Q: What does DD-PBE0 on HSE06 geometries give for a missing Ga atom (v_Ga) in cubic gallium arsenide (charge -1, spin 1, about C3v symmetry, nucleus: As with 3 Ga at 2.43 Å, 3.63 Å from the atom with the most spin) (remark: probably depends on the cell's size; rough, as it's sensitive to the k-mesh; the isotropic part lacks core polarization)?
A: The isotropic hyperfine coupling to arsenic-75 is -5.92 MHz and the axial hyperfine interaction parameter b for ⁷⁵As (where A∥ = a + 2b) is -1.74 MHz.